{"formula": "ZnTe grown in a hydrogen ambient (10^0 bar, 1000 °C, anion share 0.8) with Li at a doping level of 10^20.47 cm⁻³ and given a post-growth anneal at 450 °C", "xc": "VASP (PBEsol)", "log10 dopant solubility [cm^-3]": 21.10, "dopant supersaturation [eV]": -0.116}